Simulation summary

Formula; Space group; System; experiment; Method; Remark; Result
AgCNO; P21/m; two-dimensional structure, 1 layer; -; GAM; -; mean electron effective mass 0.72 electron masses
AgS2SeY4; P2/m; -; -; HSE06 hybrid DFT; -; density of states within about 0.4 eV of the Fermi level 0.450 states/eV per atom
ordered Ba0.5Ca0.5IrN; P-4m2; neutral N interstitial, 24-atom cell, from the pure elements; -; GGA-PBEsol; -; formation energy 0.9 eV
SrTiO3; P21/m; -; SrTiO3 (Pm-3m): formation enthalpy = -1680.7 kJ/mol (298 K); GGA-PBEsol; -; formation energy -3.2 eV per atom
O6SbTeTl; P312; (11-20) surface, 10.6 Å film; -; HISS; -; electron affinity 4.4 eV
ordered K0.5Rb1.5CuAuCl2Br4; P-4m2; -; -; HSE06 hybrid DFT; doubtful: the cell and its end members may not have kept one structure; energy of mixing from Rb2CuAuCl2Br4 and K2CuAuCl2Br4 in the I4/mmm structure 0.039 meV/atom
ordered Zr0.5Ti0.5Fe; P4/mmm; vanadium substituting for Ti, 1 in 8; -; MACE-MPA-0 (machine-learned potential); -; substitution energy 0.5 eV
ordered CoGa0.2Al0.8; P4/mmm; -; -; HSE06 hybrid DFT; doubtful: it includes the strain energy of another functional's geometry; formation energy -0.4 eV per atom
Ba4Co3Ga8Ni; Cm; -; -; PET-OMat-S (machine-learned potential); -; "shear modulus (Hill average) 22.67 GPa; Young's modulus (Hill average) 59.23 GPa; highest zone-centre vibration of the computed cell 220.2 cm⁻¹; energy of mixing from BaNiGa2 and BaCoGa2 in the Cmcm structure -0.974 meV/atom; Poisson's ratio (Hill average) 0.307; longitudinal speed of sound in a polycrystal 3.621 km/s"
Rh5Ti6V; Cmmm; (010) surface, 19.3 Å film; -; GAM; -; work function 4.2 eV
RuCo6; R-3m; -; -; optB88-vdW; -; "density of states within about 0.4 eV of the Fermi level 1.330 states/eV per atom; spin polarisation near the Fermi level -39.33 %; largest spin moment on one atom 1.616 μB"
ordered RhGa0.25Al0.75; P4/mmm; Au substituting for Rh, 1 in 16; -; r2SCAN+SOC; doubtful: it includes the strain energy of another functional's geometry; substitution energy 2.4 eV
AgAuTa; P4/nmm; -; -; PET-MAD-S 1.6 (machine-learned potential); -; "elastic constant C44 43.58 GPa; Poisson's ratio (Hill average) 0.416; longitudinal speed of sound in a polycrystal 3.228 km/s; transverse speed of sound in a polycrystal 1.225 km/s; elastic Debye temperature 158.9 K"
SrLa5In6; Immm; neutral La-on-In antisite (next to 6 In, 6 La and 2 Sr), 24-atom cell, from the pure elements; -; HSE06 hybrid DFT; doubtful: it includes the strain energy of another functional's geometry; formation energy 1.5 eV
GaLaPd2; P63/mmc; (10-10) surface, 3.8 Å film; -; r2SCAN meta-GGA; -; work function 3.1 eV
Cr4AlGeC2; P-6m2; -; -; SevenNet-l3i5 (machine-learned potential); -; lowest optical phonon at the zone centre (negative if imaginary) 53.48 cm⁻¹